Simulation summary

Calculations on the reaction O(surface) + H2S(g) → S(surface) + H2O(g) on initially bare α-quartz SiO2(0001), closed by siloxane bridges, after replacing 3.5 O per nm² by S (1.44 nm² cell) with HSE06//r²SCAN+rVV10 (remark: not checked against measurements) yield an average ΔE of reaction over the coverage range from zero to the present coverage of 1.28 eV and a mean energy of reaction for raising the coverage from 2.8 per nm² to this value of 0.89 eV.

With r²SCAN, we obtain for the La–Ta complex (La_Zr–Ta_Hf) in hafnium zirconate (HfZrO4) (space group Pc, #7) (an ordered alloy, in its lowest form at each charge) (remark: not checked against measurements) a defect relaxation volume for q = 0 of 10.4 Å3, a dE_f/dε for biaxial strain in the (001) plane, tension positive, q = 0 of -191 meV/% and a strain coefficient of the formation energy for uniaxial stress along [100], tension positive, charge state q = 0 of -54 meV/%.

Calculations on the Cl–Ga complex (Cl_C–Ga_Si) in 4H-carborundum (4H polytype, charge -1, spin 1/2, on the hexagonal site of C and the hexagonal site of Si, about C1 symmetry, nucleus: Si with 3 C at 1.83 to 1.84 Å, 1 Cl at 2.45 Å and 3 Si at 2.63 to 2.64 Å, with the most spin) with HSE (remark: the isotropic part lacks core polarization) yield an A_iso(²⁹Si) of -107 MHz and a ²⁹Si anisotropic HFCC A_aniso (A∥ = A_iso + 2A_aniso) of -43.3 MHz.

With HSE, we obtain for the Ta–Y complex (Ta_Zr–Y_Zr) in monoclinic zirconium oxide (space group P21/c, #14) (charge +1, spin 1/2, about C1 symmetry, nucleus: Ta with 7 O at 1.91 to 2.23 Å, part of the defect, 3.71 Å from the atom with the most spin) (remark: transition-metal guests' couplings missed their lab check; the PAW potential made test molecules' isotropic parts too large; the isotropic part lacks core polarization; in a test radical the isotropic part was over 25% off the all-electron value) a ¹⁸¹Ta principal hyperfine constant of smallest magnitude of -2.62 MHz, an intermediate-magnitude principal value of the ¹⁸¹Ta hyperfine coupling tensor of -3.09 MHz and a ¹⁸¹Ta hyperfine tensor principal value of largest magnitude of -3.35 MHz.

Calculations on an O atom (of a hydroxyl; neighbours Zn at 2.07 Å (which has 4 O), In at 2.22 Å (6 O), In at 2.35 Å (6 O); H at 0.974 Å; 0.97 Å from the defect) at interstitial H (charge +1; as a hydroxyl; nearest metals Zn at 2.4 Å, In at 2.5 Å, Zn at 2.5 Å, In at 2.6 Å and Zn at 3.0 Å) in amorphous In-Zn-O with In:Zn = 1:3 (1 eV broadening, energy scale calibrated to ZnO's measured peak) with r²SCAN with half a core hole (remark: not checked against measurements; a learned potential made the glass) yield an O K-edge absorption intensity at the top of peak 1 of 2 (as a cross section) of 1.25 Mb and an O K-edge XANES peak height (absolute cross section, 2nd of 2 peaks) of 1.25 Mb.

With r²SCAN-D4/SMD//B3LYP-D4, we obtain for the aqueous cleavage of the Hf-O bond of Hf(OH)3-OZr(OH)3 (a cluster model of doped or mixed HfO2) by HF with H3O⁺ (3 further explicit waters, etchant at 1 mol/L, its parts already together, an alternative to the lowest path found, a path on which the metal first binds the new group) (remark: this method missed its lab check; the metal has fewer neighbors than in many solids, so may react far more easily than its film; the metal may hold too few waters; ωB97M-V's barriers on metals are below measured ones; forms with a further bridge, which can be much lower, were left out) a free energy of activation ΔG_act (25 °C, max. rise from reactants or any prior minimum) of 55.9 kJ/mol.

Calculations on a Ge dangling bond (backed by three Ge) near the interface of GeO2 on Ge(001) (1.5 Å into the Ge from interface 2, total charge 0, reaction: Ge• + H2 → Ge-H + H) with r²SCAN+rVV10 (remark: one path at one site in one model; not checked against measurements) yield an E(separated products) − E(separated reactants) of 1.54 eV.

Calculations on the reaction Si-Si + CH3OH → Si-OCH3 + H-Si of one molecule with one Si-Si bond in hydrogenated amorphous silicon, with 10% H (modelled as H12Si108) (at one 2.29 Å bond picked as typical, with the attacked Si bonded to 2 H and 2 Si, and the leaving Si to 4 Si at angles of 101°, 103° and 132° to the bond) with r²SCAN on r²SCAN+rVV10 geometries (remark: barely checked against measurements; a learned potential made the glass; other bonds change too; probably about 0.2 eV too low, to judge by coupled cluster on molecules; the highest of 2 saddles; the attacked bond doesn't fully break; a higher saddle may lie on the way) yield a reaction barrier measured from the molecule's most stable state beside the bond of 1.74 eV.

Calculations on Ni(dmap)2 adsorbed on Al-terminated NiAl(100) (dmap: 1-dimethylamino-2-propoxide) with optB88-vdW//rev-vdW-DF2 (remark: the same calculation in rev-vdW-DF2 missed its lab check on binding energies; a bond is so stretched that an adsorbate may be little more than its pieces) yield a harmonic Gibbs free energy of adsorption at 10 Pa and 200 °C of -4.51 eV, a harmonic Gibbs free energy of adsorption at 10 Pa and 300 °C of -4.21 eV and a harmonic Gibbs free energy of adsorption at 10 Pa and 400 °C of -3.91 eV.

With transition-state theory on r²SCAN+rVV10, we obtain for the reaction SiHCl3(g) → SiCl3* + H* (dissociative adsorption) at facing atoms of two dimer rows (bare Si and bare Si) on clean Si(001)-2×1 (2.36 nm² cell) (remark: this method missed its lab check on barriers; a bare dimer is flat rather than buckled in some state; a spin crossing wasn't calculated) a base-10 logarithm of the forward reaction rate (s⁻¹ per vacant site) for the gaseous reactant at 1 Torr and 400 °C of -1.4, a base-10 logarithm of the forward reaction rate (s⁻¹ per vacant site) for the gaseous reactant at 1 Torr and 600 °C of -0.5, a base-10 logarithm of the forward reaction rate (s⁻¹ per vacant site) for the gaseous reactant at 1 Torr and 800 °C of 0.0, a base-10 logarithm of the forward reaction rate (s⁻¹ per vacant site) for the gaseous reactant at 1 Torr and 1000 °C of 0.5, a decadic logarithm of the unimolecular rate constant (s⁻¹) for reaction of the adsorbed complex at 400 °C of 6.7 and a decadic logarithm of the unimolecular rate constant (s⁻¹) for reaction of the adsorbed complex at 600 °C of 8.0.

Calculations on InAs:Sn (F-43m, N_Sn = 5.6×10²⁰ cm⁻³, 3.12% of As sites) (periodic array of neutral dopants, at the undoped r2SCAN+rVV10 lattice, no spin-orbit coupling) with HSE06 on r²SCAN geometries (remark: not checked against measurements) yield a VBM position above EF of 0.155 eV and an EC − EF of 0.416 eV.

With DD-PBE0 on r²SCAN geometries, we obtain for an excess Ag atom in non-crystalline In2O3 (charge +1, Fermi level at mid-gap, mean over cells' lowest sites) (remark: not checked against measurements; a learned potential made the glass) an E_sol (ref. free Ag atom) of -2.11 eV.